DFT results

compound  space group  functional  volume [Å³/atom]
Al4 Li16 Si1 Te12  I23  HSE06  23.6
Ga1 Ge1 Se1  P$\bar{3}$m1  r2SCAN+D4  24.1
Hf1 Sb1 Ta2  P4$_2$/mmc  r2SCAN+rVV10  19.0
Lu1 Sn3  Cmcm  r2SCAN  25.7
Ca1 O3 Sc2  Immm  r2SCAN  11.7
As1 Ge2 Mg1 Ni9 O16  R$\bar{3}$m  r2SCAN+U  10.0
Na2 Zn17  R$\bar{3}$m  PBEsol  15.5
Hg1 Na1 Rb1 Sn1 Te4  C2  r2SCAN  38.9